DFT results

Ru4/Cu(100) (most stable structure located, not reacted with the substrate) was studied in GGA-PBEsol (remark: the same calculation in r2SCAN+rVV10 missed its lab check), where its −E_form per atom of the adsorbed cluster, relative to isolated adatoms (positive = stable) equals 1.50 eV, its energy cost of splitting off one atom as an isolated adatom equals 3.00 eV, its formation energy per atom with respect to bulk metal equals 1.75 eV, its Eb = (E_slab + n E_atom − E_cluster/slab)/n equals 6.02 eV and its E_frag (2 + 2 atoms, fragments adsorbed) equals 2.77 eV.
Pd2 cluster adsorbed on monolayer WSe2 (most stable structure located, not reacted with the substrate) was studied in HSE06+D3(BJ)//r2SCAN+rVV10 (remark: the same calculation in r2SCAN+rVV10 missed its lab check), where its −E_form per atom of the adsorbed cluster, relative to isolated adatoms (positive = stable) equals 0.03 eV, its energy cost of splitting off one atom as an isolated adatom equals 0.07 eV and its Eb = (E_slab + n E_atom − E_cluster/slab)/n equals 2.08 eV.
Within GGA-PBEsol, Fe3/H-Si(111), with one H on every top Si atom (putative global minimum, including any reaction with the surface) (remark: the same calculation in r2SCAN+rVV10 missed its lab check; it reacts with the surface, and a lower structure may well be missing) is found to have a −E_form per atom of the adsorbed cluster, relative to isolated adatoms (positive = stable) of 0.11 eV, a formation energy per atom with respect to bulk metal of 1.82 eV and an Eb = (E_slab + n E_atom − E_cluster/slab)/n of 3.83 eV.
Within r2SCAN+rVV10, Mn3 cluster adsorbed on monolayer MoS2 (most stable structure located, not reacted with the substrate) (remark: this method missed its lab check; rests on an intact structure that is metastable against reacting with the surface; its magnetic state differs between methods) is found to have a −E_form per atom of the adsorbed cluster, relative to isolated adatoms (positive = stable) of 0.60 eV, an energy cost of splitting off one atom as an isolated adatom of 1.11 eV and an Eb = (E_slab + n E_atom − E_cluster/slab)/n of 1.65 eV.
a 3-atom Ni cluster on graphene (lowest form found, unreacted with the surface) was studied in rev-vdW-DF2 (remark: the same calculation in r2SCAN+rVV10 missed its lab check), where its −E_form per atom of the adsorbed cluster, relative to isolated adatoms (positive = stable) equals 0.89 eV, its energy cost of splitting off one atom as an isolated adatom equals 1.79 eV and its formation energy per atom with respect to bulk metal equals 2.43 eV.
Within RPBE, Ru_3 on TiN(111) with the next N plane completely substituted by O (most stable structure located, not reacted with the substrate) (remark: the same calculation in r2SCAN+rVV10 missed its lab check; an idealized termination) is found to have a −E_form per atom of the adsorbed cluster, relative to isolated adatoms (positive = stable) of 0.75 eV, a formation energy per atom with respect to bulk metal of 3.12 eV and an Eb = (E_slab + n E_atom − E_cluster/slab)/n of 2.86 eV.
Al_2/hydroxylated α-Al2O3(0001) with 15.3 μ-OH per nm² (most stable structure located, not reacted with the substrate) was studied in rev-vdW-DF2 (remark: the same calculation in r2SCAN+rVV10 missed its lab check), where its −E_form per atom of the adsorbed cluster, relative to isolated adatoms (positive = stable) equals 0.23 eV, its energy cost of splitting off one atom as an isolated adatom equals 0.47 eV, its formation energy per atom with respect to bulk metal equals 1.89 eV and its Eb = (E_slab + n E_atom − E_cluster/slab)/n equals 1.46 eV.